Calculated properties

With HSE06 on r²SCAN+rVV10 geometries, we obtain for Al0.67Sc0.33N in the flat-layer P6_3/mmc-type hexagonal structure (planarity imposed), with Zn on 4.17% and Si on 4.17% of cation sites (fully relaxed Al28Sc16Si2Zn2N48 supercell, one special quasi-random structure) (remark: not checked against measurements) an E_VBM − E_VBM(wurtzite), aligned at the anions of 0.96 eV and a CBM relative to wurtzite CBM (aligned at the anions) of -0.39 eV.

Calculations on Fe-doped layered hexagonal GaN (8.33% of cation sites, layers held flat) (fully relaxed Ga44Fe4N48 supercell, one special quasi-random structure) with HSE06 on r²SCAN+rVV10 geometries (remark: not checked against measurements) yield an E_VBM − E_VBM(wurtzite), aligned at the anions of 0.35 eV and a CBM relative to wurtzite CBM (aligned at the anions) of -0.21 eV.

Calculations on rock salt ZnO with Na on 25% of the cation sites and In on 25% of the cation sites (stress-free, one quasi-random Zn24Na12In12O48 cell) with HSE06 on r²SCAN+rVV10 geometries (remark: not checked against measurements) yield an E_VBM − E_VBM(wurtzite), aligned at the anions of -0.52 eV and a CBM relative to wurtzite CBM (aligned at the anions) of 0.55 eV.

With HSE06 on r²SCAN+rVV10 geometries, we obtain for AlN in the flat-layer P6_3/mmc-type hexagonal structure (planarity imposed), with Li on 12.5% and P on 12.5% of cation sites (fully relaxed Al36Li6P6N48 supercell, one special quasi-random structure) (remark: not checked against measurements) an E_VBM − E_VBM(wurtzite), aligned at the anions of 0.28 eV and a CBM relative to wurtzite CBM (aligned at the anions) of 0.06 eV.

Calculations on layered hexagonal phase of ZnO with gallium on 4.17% of the cation sites and a compensating cation-vacancy concentration of 2.08% of those sites, constrained to stay flat (fully relaxed Zn45Ga2O48 supercell, one special quasi-random structure) with HSE06 on r²SCAN+rVV10 geometries (remark: not checked against measurements) yield an E_VBM − E_VBM(wurtzite), aligned at the anions of -0.20 eV and a CBM relative to wurtzite CBM (aligned at the anions) of 0.04 eV.

With HSE06 on r²SCAN+rVV10 geometries, we obtain for zinc blende Al0.75Sc0.25N with Mg on 4.17% of the cation sites and Zr on 4.17% of the cation sites (stress-free, one quasi-random Al32Sc12Zr2Mg2N48 cell) (remark: not checked against measurements) an E_VBM − E_VBM(wurtzite), aligned at the anions of 0.09 eV and a CBM relative to wurtzite CBM (aligned at the anions) of -0.41 eV.

Calculations on GaN in the flat-layer P6_3/mmc-type hexagonal structure (planarity imposed), with Mg on 12.5% and Ge on 12.5% of cation sites (fully relaxed Ga36Mg6Ge6N48 supercell, one special quasi-random structure) with HSE06 on r²SCAN+rVV10 geometries (remark: not checked against measurements) yield an E_VBM − E_VBM(wurtzite), aligned at the anions of 0.27 eV and a CBM relative to wurtzite CBM (aligned at the anions) of 0.05 eV.

Calculations on rock salt Al0.75Sc0.25N with Be on 2.08% of the cation sites and O on 2.08% of the anion sites (stress-free, one quasi-random Al35Sc12BeN47O cell) with HSE06 on r²SCAN+rVV10 geometries (remark: not checked against measurements) yield an E_VBM − E_VBM(wurtzite), aligned at the anions of 1.06 eV and a CBM relative to wurtzite CBM (aligned at the anions) of -0.66 eV.

With HSE06 on r²SCAN+rVV10 geometries, we obtain for Mg/Hf co-doped rocksalt Al0.75Sc0.25N with 8.33% Mg and 8.33% Hf on the cation sites (fully relaxed Al28Sc12Hf4Mg4N48 supercell, one special quasi-random structure) (remark: not checked against measurements) an E_VBM − E_VBM(wurtzite), aligned at the anions of 0.62 eV and a CBM relative to wurtzite CBM (aligned at the anions) of -0.62 eV.